GLLB-SC run on rock salt MgO, (001) in-plane biaxial strain of +2.4% finished: hole mass (harmonic mean over directions) = 1.055 m_e